First-principles data

According to HSE06 hybrid DFT, Co3Si in P6_3/mmc (+2.4% axial strain in the [0001] direction) (remark: without LO-TO splitting) has a maximum zone-center phonon frequency (no LO-TO splitting) of 368 1/cm.
According to PBEsol+D3, Ga6P3As2Sb in P-4m2 has a computed smallest valence-to-conduction band gap at the same k-point of 0.573 eV.
According to GGA-PBEsol, Ca3SeTe2 in P-3m1 has a bulk modulus of 44 GPa.
According to SevenNet-0 (machine-learned potential), Ca3Sn2PbS6 in C2/m has an E_f of -1.27 eV per atom.